Simulation summary

t-ZrO2 (101) slab in vacuum (P42/nmc, 6 cation layers), indexed on a 3.6 × 3.6 × 5.2 Å cell, bare, doped with 1 Y for Zr and 1 interstitial H per 45 Å² cell, dopants in the middle layers / one-shot HSE06 on r2SCAN+rVV10 orbitals and geometries (remark: not checked against measurements; the doped film is only metastable; the k-mesh can miss a band edge) / ionisation energy (face with the higher vacuum level): 7.91 eV / ionisation energy (face with the lower vacuum level): 7.59 eV / electron affinity (face with the higher vacuum level): 2.59 eV / electron affinity (face with the lower vacuum level): 2.26 eV / theoretical band gap (counting any surface states): 5.33 eV
isolated slab with 8 metal-atom layers built from bulk P21/c Hf0.5Zr0.5O2 in the (110) orientation, Hf and Zr on alternating planes, each surface covered with 3 NH3 per 38 Å² cell / one-shot HSE06 on r2SCAN+rVV10 orbitals and geometries (remark: this method missed its lab check; some molecules are loosely bound and turn easily; sensitive to the arrangement of H; the k-mesh can miss a band edge) / ionisation energy (from the bulk band edge, face with the higher vacuum level): 6.27 eV / ionisation energy (from the bulk band edge, face with the lower vacuum level): 6.22 eV
isolated slab with 6 metal-atom layers built from bulk P21/c Hf0.5Zr0.5O2 in the (001) orientation, Hf and Zr in alternate planes, 2×1 cell, bare, doped with 1 Sr for Hf and 1 O vacancy per 53 Å² cell, dopants in the outermost cation layer at the face with the lower vacuum level before doping / one-shot HSE06 on r2SCAN+rVV10 orbitals and geometries (remark: not checked against measurements; includes a lasting rearrangement of the host; the k-mesh can miss a band edge) / ionisation energy (face with the higher vacuum level before doping): 8.73 eV / ionisation energy (face with the lower vacuum level before doping): 6.96 eV / electron affinity (face with the higher vacuum level before doping): 3.84 eV / electron affinity (face with the lower vacuum level before doping): 2.07 eV / theoretical band gap (counting any surface states): 4.89 eV
a free-standing (101) film of 6 cation layers cut from tetragonal (P42/nmc) Hf0.5Zr0.5O2, indexed on a 3.6 × 3.6 × 5.2 Å cell, Hf and Zr in alternate planes, bare, doped with 2 Sm for Hf and 1 O vacancy per 45 Å² cell, dopants in the second cation layer / r2SCAN+rVV10 (remark: not checked against measurements; the k-mesh can miss a band edge; 4f levels left out) / ionisation energy (face near the dopants): 5.89 eV / ionisation energy (far face): 7.15 eV / electron affinity (face near the dopants): 2.04 eV / electron affinity (far face): 3.30 eV / theoretical band gap (counting any surface states): 3.85 eV
Pbcn ZrO2 (111) slab in vacuum (3 cation layers), Miller indices referred to a 5.0 × 5.6 × 5.2 Å cell, clean surface / one-shot HSE06 on r2SCAN+rVV10 orbitals and geometries (remark: not checked against measurements; the Pbcn crystal isn't quite a minimum; it may have no barrier to the lower form; only metastable; the k-mesh can miss a band edge) / ionisation energy (face with the higher vacuum level): 7.88 eV / ionisation energy (face with the lower vacuum level): 7.42 eV / electron affinity (face with the higher vacuum level): 2.79 eV / electron affinity (face with the lower vacuum level): 2.34 eV
a free-standing (0001) film of 7 cation layers cut from α (corundum, R-3c) Al2O3, indexed on a 4.8 × 4.8 × 13.0 Å cell, 2×2 cell, bare, doped with 2 Ca for Al and 1 O vacancy per 78 Å² cell, dopants in the outermost cation layer / r2SCAN+rVV10 (remark: not checked against measurements; the k-mesh can miss a band edge) / ionisation energy (face near the dopants): 6.41 eV / ionisation energy (far face): 5.21 eV / electron affinity (face near the dopants): 2.47 eV / electron affinity (far face): 1.27 eV / theoretical band gap (counting any surface states): 3.94 eV
freestanding (001)-oriented antipolar Pbca HfO2 thin film with a thickness of 6 cation layers, bare surfaces, (hkl) referred to 10.0 × 5.2 × 5.0 Å, 1 La-for-Hf substitution and 1 H interstitial per 52 Å² cell, dopants in the outermost cation layer / r2SCAN+rVV10 (remark: not checked against measurements; the k-mesh can miss a band edge) / ionisation energy (face near the dopants): 5.69 eV / ionisation energy (far face): 7.08 eV / electron affinity (face near the dopants): 1.67 eV / electron affinity (far face): 3.06 eV / theoretical band gap (counting any surface states): 4.02 eV
isolated slab with 6 metal-atom layers built from bulk P21/c ZrO2 in the (001) orientation, p(2×1), clean surfaces, 2 substitutional La at Zr sites with 1 O vacancy per 54 Å² cell, dopants in the surface cation layer / r2SCAN+rVV10 (remark: not checked against measurements; includes a lasting rearrangement of the host; the k-mesh can miss a band edge) / ionisation energy (face near the dopants): 5.98 eV / ionisation energy (far face): 8.09 eV / electron affinity (face near the dopants): 1.70 eV / electron affinity (far face): 3.82 eV / theoretical band gap (counting any surface states): 4.27 eV
unsupported (110) thin film of I41/amd anatase TiO2 with a thickness of 12 metal-atom layers, HF coverage of 1 per 25 Å² on each side / one-shot HSE06 on r2SCAN+rVV10 orbitals and geometries (remark: this method missed its lab check; sensitive to the arrangement of H; the k-mesh can miss a band edge) / ionisation energy (from the bulk band edge, mean of both faces): 9.91 eV
t-HfO2 (101) slab in vacuum (P42/nmc, 8 cation layers), indexed with a = 3.6 Å, b = 3.6 Å, c = 5.2 Å, coverage of 4 H2O per 45 Å² on each surface / r2SCAN+rVV10 (remark: the same calculation in HSE06 missed its lab check; it may have no barrier to the lower form; sensitive to the arrangement of H; only metastable; the k-mesh can miss a band edge) / ionisation energy (from the bulk band edge, mean of both faces): 5.69 eV
unsupported (101) thin film of I41/amd anatase TiO2 with a thickness of 6 metal-atom layers, 2x1 cell, bare film, Zr-doped at 1 Ti sites, cell area 39 Å², dopants at the surface cation sites / r2SCAN+rVV10 (remark: not checked against measurements; the k-mesh can miss a band edge) / ionisation energy (face near the dopants): 7.84 eV / ionisation energy (far face): 7.69 eV / electron affinity (face near the dopants): 5.21 eV / electron affinity (far face): 5.07 eV / theoretical band gap (counting any surface states): 2.62 eV
a free-standing (101) film of 6 cation layers cut from rutile (P42/mnm) GeO2, in-plane lattice relaxed, with areas as cut, bare / r2SCAN+rVV10 (remark: not checked against measurements; the k-mesh can miss a band edge) / ionisation energy (mean of both faces): 7.92 eV / electron affinity (mean of both faces): 5.93 eV / theoretical band gap (counting any surface states): 1.99 eV
(0001) slab in vacuum with 7 cation layers cleaved from bulk wurtzite GaN (space group P6_3mc), 2 × 2, OH⁻ and H⁺ adsorbed on the positive and negative faces respectively, 3 of each per cell, 1 Y for Ga per 35 Å² cell in the outermost cation layer on the negative side / one-shot HSE06 on r2SCAN+rVV10 orbitals and geometries (remark: not checked against measurements; sensitive to the arrangement of H; the k-mesh can miss a band edge) / ionisation energy (polarization's positive face): 5.69 eV / ionisation energy (polarization's negative face): 5.06 eV / electron affinity (polarization's positive face): 2.63 eV / electron affinity (polarization's negative face): 2.00 eV / theoretical band gap (counting any surface states): 3.06 eV
unsupported (0001) slab of corundum-type α-Al2O3 (space group R-3c) containing 7 cation layers, indexed on a 4.8 × 4.8 × 13.0 Å cell, 2×2 supercell, clean, 1 Ga substituting for Al per 78 Å² cell in the outermost cation layer / one-shot HSE06 on r2SCAN+rVV10 orbitals and geometries (remark: not checked against measurements; the k-mesh can miss a band edge) / ionisation energy (face near the dopants): 7.44 eV / ionisation energy (far face): 7.47 eV / electron affinity (face near the dopants): 1.34 eV / electron affinity (far face): 1.37 eV / theoretical band gap (counting any surface states): 6.10 eV
unsupported (101) thin film of I41/amd anatase TiO2 with a thickness of 6 metal-atom layers, p(2×1), clean surfaces, 1 Mg on Ti sites plus 1 O vacancy per 39 Å², dopants one cation layer below the surface / one-shot HSE06 on r2SCAN+rVV10 orbitals and geometries (remark: not checked against measurements; the k-mesh can miss a band edge) / ionisation energy (face near the dopants): 7.96 eV / ionisation energy (far face): 8.34 eV
isolated slab with 6 metal-atom layers built from bulk P21/c HfO2 in the (111) orientation, 2 Hf of the second cation layer replaced by Al, with 1 O vacancy, per 49 Å² cell, no adsorbates / one-shot HSE06 on r2SCAN+rVV10 orbitals and geometries (remark: not checked against measurements; the k-mesh can miss a band edge) / ionisation energy (face near the dopants): 7.75 eV / ionisation energy (far face): 7.93 eV / electron affinity (face near the dopants): 2.03 eV / electron affinity (far face): 2.22 eV / theoretical band gap (counting any surface states): 5.71 eV
isolated slab with 6 metal-atom layers built from bulk P21/c Hf0.5Zr0.5O2 in the (001) orientation, Hf and Zr in alternate planes, 2×1 cell, bare, doped with 2 Y for Hf and 1 O vacancy per 53 Å² cell, dopants in the second cation layer at the face with the lower vacuum level before doping / r2SCAN+rVV10 (remark: not checked against measurements; the k-mesh can miss a band edge) / ionisation energy (face with the higher vacuum level before doping): 8.13 eV / ionisation energy (face with the lower vacuum level before doping): 8.25 eV / electron affinity (face with the higher vacuum level before doping): 4.25 eV / electron affinity (face with the lower vacuum level before doping): 4.37 eV / theoretical band gap (counting any surface states): 3.89 eV
isolated slab with 6 metal-atom layers built from bulk P21/c Hf0.5Zr0.5O2 in the (-111) orientation, Hf/Zr alternating planes, bare surfaces, 2 Lu_Hf and 1 V_O per 44 Å² cell, dopants in the central layers / r2SCAN+rVV10 (remark: not checked against measurements; the k-mesh can miss a band edge; 4f levels left out) / ionisation energy (face with the higher vacuum level): 6.83 eV / ionisation energy (face with the lower vacuum level): 6.80 eV / electron affinity (face with the higher vacuum level): 3.16 eV / electron affinity (face with the lower vacuum level): 3.13 eV / theoretical band gap (counting any surface states): 3.67 eV
a free-standing (101) film of 6 cation layers cut from tetragonal (P42/nmc) ZrO2, indexed on a 3.6 × 3.6 × 5.2 Å cell, bare, doped with 2 Sc for Zr and 1 O vacancy per 45 Å² cell, dopants in the second cation layer / r2SCAN+rVV10 (remark: not checked against measurements; the doped film is only metastable; the k-mesh can miss a band edge) / ionisation energy (face near the dopants): 6.22 eV / ionisation energy (far face): 7.14 eV / electron affinity (face near the dopants): 1.96 eV / electron affinity (far face): 2.88 eV / theoretical band gap (counting any surface states): 4.26 eV
substrate-free ZrO2 film with a thickness of 6 cation layers, cut parallel to the (001) plane of the polar Pca21 crystal, c as the polar axis, per 1×2 cell of area 53 Å²: 1 Be replacing Zr in the innermost layers, 1 O missing, negative surface decorated with 2 H⁺ and positive surface with as many OH⁻ / r2SCAN+rVV10 (remark: not checked against measurements; sensitive to the arrangement of H; the k-mesh can miss a band edge) / ionisation energy (polarization's positive face): 6.55 eV / ionisation energy (polarization's negative face): 7.19 eV / electron affinity (polarization's positive face): 2.64 eV / electron affinity (polarization's negative face): 3.28 eV / theoretical band gap (counting any surface states): 3.91 eV
c-CeO2(111) (fluorite, Fm-3m, free-standing slab, 6 cation layers), 1×2 surface cell, unpassivated surfaces, 2 Gd_Ce and 1 V_O per 102 Å² supercell, dopants in the central layers of the slab / r2SCAN+rVV10 (remark: not checked against measurements; the k-mesh can miss a band edge; 4f levels left out) / ionisation energy (face with the higher vacuum level): 6.62 eV / ionisation energy (face with the lower vacuum level): 6.51 eV / electron affinity (face with the higher vacuum level): 4.56 eV / electron affinity (face with the lower vacuum level): 4.44 eV / theoretical band gap (counting any surface states): 2.06 eV
c-CeO2(111) (fluorite, Fm-3m, free-standing slab, 6 cation layers), p(1×2), clean surfaces, 2 Y on Ce sites plus 1 O vacancy per 102 Å², dopants one cation layer below the surface / r2SCAN+rVV10 (remark: not checked against measurements; the k-mesh can miss a band edge) / ionisation energy (face near the dopants): 6.21 eV / ionisation energy (far face): 6.63 eV / electron affinity (face near the dopants): 4.22 eV / electron affinity (far face): 4.64 eV / theoretical band gap (counting any surface states): 1.99 eV
substrate-free Hf0.5Zr0.5O2 film with a thickness of 6 cation layers, cut parallel to the (001) plane of the polar Pca21 crystal, c polar axis, Hf and Zr ordered in alternate planes, 1×2 lateral cell, 2 pairs of OH⁻ (positive face) and H⁺ (negative face), 2 Nd at Hf sites plus 1 O vacancy per 53 Å² cell, dopants in the innermost layers / r2SCAN+rVV10 (remark: not checked against measurements; the doped film is only metastable; sensitive to the arrangement of H; the k-mesh can miss a band edge; 4f levels left out) / ionisation energy (polarization's positive face): 6.78 eV / ionisation energy (polarization's negative face): 6.99 eV / electron affinity (polarization's positive face): 2.66 eV / electron affinity (polarization's negative face): 2.86 eV / theoretical band gap (counting any surface states): 4.13 eV